Computed values

## SrZn2Bi2 (I4/mmm)
r2SCAN+rVV10 results
electrons per atom (filled shells, Zn 3d): 10
band centre from the Fermi level (filled shells, Zn 3d): -7.67 eV
electrons per atom (filled shells, Bi 6s): 1.9
band centre from the Fermi level (filled shells, Bi 6s): -11.20 eV
electrons per atom (filled shells, Bi 6p): 4.1
band centre from the Fermi level (filled shells, Bi 6p): -2.94 eV

## triclinic Zr(NH3)F4 (P-1, No. 2)
r2SCAN+rVV10 results
electrons per atom (filled shells, F 2p): 5.6
band centre from the valence band top (filled shells, F 2p): -2.63 eV

## orthorhombic W2CoRh5 intermetallic (Amm2, No. 38)
r2SCAN meta-GGA results
electrons per atom (filled shells, W 5d): 4.8
band centre from the Fermi level (filled shells, W 5d): -3.55 eV
electrons per atom (filled shells, Co 3d): 7.7
band centre from the Fermi level (filled shells, Co 3d): -2.54 eV
electrons per atom (filled shells, Rh 4d): 8.2
band centre from the Fermi level (filled shells, Rh 4d): -3.46 eV

## tetragonal calcium magnesium copper arsenide (Ca2MgCu3As4) (P-4m2, No. 115)
r2SCAN meta-GGA results
electrons per atom (filled shells, Cu 3d): 9.8
band centre from the Fermi level (filled shells, Cu 3d): -3.37 eV
electrons per atom (filled shells, As 4s): 1.8
band centre from the Fermi level (filled shells, As 4s): -11.41 eV
electrons per atom (filled shells, As 4p): 4.4
band centre from the Fermi level (filled shells, As 4p): -3.62 eV

## hexagonal lanthanum gallium aluminum silicide (La2GaAl2Si) (P-6m2, No. 187)
r2SCAN meta-GGA results
electrons per atom (filled shells, La 5d): 2.2
band centre from the Fermi level (filled shells, La 5d): -1.70 eV
electrons per atom (filled shells, La 4f): 0.1
band centre from the Fermi level (filled shells, La 4f): -1.56 eV
electrons per atom (filled shells, Ga 4s): 1.0
band centre from the Fermi level (filled shells, Ga 4s): -6.70 eV

## monoclinic MgAu5 intermetallic (C2/m, No. 12)
r2SCAN meta-GGA results
electrons per atom (filled shells, Au 5d): 9.8
band centre from the Fermi level (filled shells, Au 5d): -4.59 eV

## monoclinic Pb6BiSb2I3 (C2/m, No. 12)
r2SCAN+rVV10 results
electrons per atom (filled shells, Pb 6s): 1.9
band centre from the Fermi level (filled shells, Pb 6s): -8.63 eV
electrons per atom (filled shells, Pb 6p): 1.8
electrons per atom (filled shells, Bi 6s): 1.7
band centre from the Fermi level (filled shells, Bi 6s): -11.11 eV
electrons per atom (filled shells, Bi 6p): 3.5

## tetragonal Fe5Ni2Pt intermetallic (I4/mmm, No. 139)
r2SCAN meta-GGA results
electrons per atom (filled shells, Fe 3d): 6.7
band centre from the Fermi level (filled shells, Fe 3d): -3.03 eV
electrons per atom (filled shells, Ni 3d): 8.8
band centre from the Fermi level (filled shells, Ni 3d): -2.44 eV
electrons per atom (filled shells, Pt 5d): 9.0
band centre from the Fermi level (filled shells, Pt 5d): -4.16 eV

## orthorhombic Zr3Ir2PdZn2Al (Amm2, No. 38)
r2SCAN meta-GGA results
electrons per atom (filled shells, Zr 4d): 3.1
band centre from the Fermi level (filled shells, Zr 4d): -2.56 eV
electrons per atom (filled shells, Ir 5d): 8.1
band centre from the Fermi level (filled shells, Ir 5d): -3.15 eV
electrons per atom (filled shells, Pd 4d): 9.4
band centre from the Fermi level (filled shells, Pd 4d): -3.69 eV

## Co2FeGeO6 (R3)
r2SCAN+U results
electrons per atom (filled shells, Co 3d): 7.2
band centre from the valence band top (filled shells, Co 3d): -2.36 eV
electrons per atom (filled shells, Fe 3d): 5.7
band centre from the valence band top (filled shells, Fe 3d): -5.99 eV
electrons per atom (filled shells, Ge 4s): 0.6
band centre from the valence band top (filled shells, Ge 4s): -8.01 eV

## orthorhombic strontium iron plutonium nitride (SrFePu2N4) (Cmcm, No. 63)
r2SCAN meta-GGA results
electrons per atom (filled shells, Fe 3d): 6.2
band centre from the Fermi level (filled shells, Fe 3d): -3.56 eV
electrons per atom (filled shells, Pu 6d): 1.8
band centre from the Fermi level (filled shells, Pu 6d): -3.38 eV
electrons per atom (filled shells, Pu 5f): 5.0
band centre from the Fermi level (filled shells, Pu 5f): -1.50 eV

## hexagonal copper silicide (Cu3Si) (P63/mmc, No. 194)
r2SCAN meta-GGA results
electrons per atom (filled shells, Cu 3d): 9.7
band centre from the Fermi level (filled shells, Cu 3d): -3.43 eV
electrons per atom (filled shells, Si 3p): 3.7
band centre from the Fermi level (filled shells, Si 3p): -4.16 eV

## TlNiTeO6 (P42nm)
r2SCAN+U results
electrons per atom (filled shells, Te 5s): 0.7
band centre from the valence band top (filled shells, Te 5s): -9.79 eV
electrons per atom (filled shells, Te 5p): 1.3
band centre from the valence band top (filled shells, Te 5p): -5.46 eV
electrons per atom (filled shells, O 2p): 5.0
band centre from the valence band top (filled shells, O 2p): -2.72 eV

## tetragonal barium calcium silicide (BaCa4Si3) (P4/mmm, No. 123)
r2SCAN meta-GGA results
electrons per atom (filled shells, Ba 5p): 6.0
band centre from the Fermi level (filled shells, Ba 5p): -14.03 eV
electrons per atom (filled shells, Si 3p): 4.2
band centre from the Fermi level (filled shells, Si 3p): -1.65 eV

## Ra3TiO5 (I4/mcm)
r2SCAN meta-GGA results
electrons per atom (filled shells, Ti 3d): 2.2
band centre from the valence band top (filled shells, Ti 3d): -3.37 eV
electrons per atom (filled shells, O 2p): 5.2
band centre from the valence band top (filled shells, O 2p): -2.42 eV

## CeIn2PuSe4 (P2/m)
r2SCAN+rVV10 results
electrons per atom (filled shells, Ce 5d): 1.8
electrons per atom (filled shells, Ce 4f): 1.2
band centre from the valence band top (filled shells, Ce 4f): -0.17 eV
electrons per atom (filled shells, In 5s): 1.9
band centre from the valence band top (filled shells, In 5s): -3.45 eV
electrons per atom (filled shells, In 5p): 0.9

## trigonal indium aluminum ruthenium oxide (InAlRuO6) (P-31c, No. 163)
r2SCAN meta-GGA results
electrons per atom (filled shells, In 5s): 0.5
band centre from the Fermi level (filled shells, In 5s): -5.76 eV
electrons per atom (filled shells, In 5p): 0.7
band centre from the Fermi level (filled shells, In 5p): -4.24 eV
electrons per atom (filled shells, Al 3p): 0.6
band centre from the Fermi level (filled shells, Al 3p): -4.46 eV

## orthorhombic Pd5In2Al intermetallic (Pbam, No. 55)
r2SCAN meta-GGA results
electrons per atom (filled shells, Al 3p): 2.1
band centre from the Fermi level (filled shells, Al 3p): -3.84 eV

## CO2 (R-3c)
r2SCAN+rVV10 results
electrons per atom (filled shells, C 2p): 1.7
band centre from the valence band top (filled shells, C 2p): -4.25 eV
electrons per atom (filled shells, O 2p): 4.5
band centre from the valence band top (filled shells, O 2p): -2.77 eV

## trigonal palladium vanadium sulfide (Pd3V2S8) (P-3m1, No. 164)
r2SCAN+rVV10 results
electrons per atom (filled shells, Pd 4d): 8.9
band centre from the valence band top (filled shells, Pd 4d): -2.63 eV
electrons per atom (filled shells, V 3d): 3.8
band centre from the valence band top (filled shells, V 3d): -2.56 eV
electrons per atom (filled shells, S 3p): 4.4
band centre from the valence band top (filled shells, S 3p): -2.86 eV

## BaPdF6 (R-3m)
r2SCAN meta-GGA results
electrons per atom (filled shells, Ba 5p): 6.0
band centre from the valence band top (filled shells, Ba 5p): -9.30 eV
electrons per atom (filled shells, Pd 4d): 7.5
band centre from the valence band top (filled shells, Pd 4d): -3.30 eV
electrons per atom (filled shells, F 2p): 5.6
band centre from the valence band top (filled shells, F 2p): -2.53 eV

## monoclinic TlOs(SO4)2 (C2/m, No. 12)
r2SCAN meta-GGA results
electrons per atom (filled shells, Tl 6s): 2.0
band centre from the valence band top (filled shells, Tl 6s): -4.25 eV
electrons per atom (filled shells, Tl 6p): 0.4
band centre from the valence band top (filled shells, Tl 6p): -5.94 eV
electrons per atom (filled shells, Os 5d): 5.9
band centre from the valence band top (filled shells, Os 5d): -2.10 eV

## cubic Ta6NiAu intermetallic (Pm-3, No. 200)
r2SCAN meta-GGA results
electrons per atom (filled shells, Ta 5d): 4.1
band centre from the Fermi level (filled shells, Ta 5d): -2.42 eV
electrons per atom (filled shells, Ni 3d): 8.7
band centre from the Fermi level (filled shells, Ni 3d): -2.32 eV
electrons per atom (filled shells, Au 5d): 9.3
band centre from the Fermi level (filled shells, Au 5d): -6.33 eV

## trigonal CaScPd2Ga2 intermetallic (P-3m1, No. 164)
r2SCAN meta-GGA results
electrons per atom (filled shells, Ga 4p): 2.5
band centre from the Fermi level (filled shells, Ga 4p): -2.24 eV

## monoclinic Pd5Bi2 intermetallic (C2/m, No. 12)
r2SCAN meta-GGA results
electrons per atom (filled shells, Pd 4d): 9.4
band centre from the Fermi level (filled shells, Pd 4d): -2.71 eV
electrons per atom (filled shells, Bi 6s): 1.7
band centre from the Fermi level (filled shells, Bi 6s): -11.26 eV
electrons per atom (filled shells, Bi 6p): 3.1
band centre from the Fermi level (filled shells, Bi 6p): -4.02 eV

## tetragonal strontium bismuth iodide (Sr8Bi5I) (I-4, No. 82)
r2SCAN+rVV10 results
electrons per atom (filled shells, Bi 6s): 1.8
band centre from the valence band top (filled shells, Bi 6s): -9.86 eV
electrons per atom (filled shells, Bi 6p): 4.9
band centre from the valence band top (filled shells, Bi 6p): -1.30 eV
electrons per atom (filled shells, I 5p): 5.7
band centre from the valence band top (filled shells, I 5p): -4.79 eV

## rhombohedral cesium thallium rhodium fluoride (Cs2TlRh3F12) (R-3m, No. 166)
r2SCAN meta-GGA results
electrons per atom (filled shells, Rh 4d): 7.1
band centre from the valence band top (filled shells, Rh 4d): -2.24 eV
electrons per atom (filled shells, F 2p): 5.6
band centre from the valence band top (filled shells, F 2p): -4.52 eV

## monoclinic Fe2Ni6Pt intermetallic (C2/m, No. 12)
r2SCAN meta-GGA results
electrons per atom (filled shells, Fe 3d): 6.6
band centre from the Fermi level (filled shells, Fe 3d): -3.53 eV
electrons per atom (filled shells, Ni 3d): 8.8
band centre from the Fermi level (filled shells, Ni 3d): -2.28 eV
electrons per atom (filled shells, Pt 5d): 9.1
band centre from the Fermi level (filled shells, Pt 5d): -4.19 eV

## trigonal Cs2Y2SeS3 (P3m1, No. 156)
r2SCAN+rVV10 results
electrons per atom (filled shells, Cs 5p): 5.9
band centre from the valence band top (filled shells, Cs 5p): -8.23 eV
electrons per atom (filled shells, Y 4d): 1.7
electrons per atom (filled shells, Se 4p): 4.9
band centre from the valence band top (filled shells, Se 4p): -1.29 eV
electrons per atom (filled shells, S 3p): 5.0

## FrCeAuSe3 (Cmcm)
r2SCAN+rVV10 results
electrons per atom (filled shells, Ce 5d): 2.2
electrons per atom (filled shells, Ce 4f): 1.1
band centre from the valence band top (filled shells, Ce 4f): -0.79 eV
electrons per atom (filled shells, Au 5d): 9.6
band centre from the valence band top (filled shells, Au 5d): -3.58 eV
electrons per atom (filled shells, Se 4p): 4.6

## tetragonal Co2Ni3Cu intermetallic (P4/mmm, No. 123)
r2SCAN meta-GGA results
electrons per atom (filled shells, Co 3d): 7.7
band centre from the Fermi level (filled shells, Co 3d): -3.00 eV
electrons per atom (filled shells, Ni 3d): 8.8
band centre from the Fermi level (filled shells, Ni 3d): -2.22 eV
electrons per atom (filled shells, Cu 3d): 9.8
band centre from the Fermi level (filled shells, Cu 3d): -3.02 eV

## tetragonal LaCeMn2Sb2O2 (P4mm, No. 99)
r2SCAN meta-GGA results
electrons per atom (filled shells, Ce 4f): 1.2
band centre from the valence band top (filled shells, Ce 4f): -0.47 eV
electrons per atom (filled shells, Mn 3d): 5.5
band centre from the valence band top (filled shells, Mn 3d): -3.69 eV
electrons per atom (filled shells, Sb 5s): 1.6
band centre from the valence band top (filled shells, Sb 5s): -9.88 eV